Task: estimate the r2SCAN (Freysoldt) result for fourfold-coordinated vacancy adjacent to Ti and Mg in HfO2 at Δμ(O) = −3 eV.
Answer: thermal trap depth (1st electron) 1.41 eV, lattice relaxation energy for the first electron 0.957 eV and correlation energy U of the defect center 0.698 eV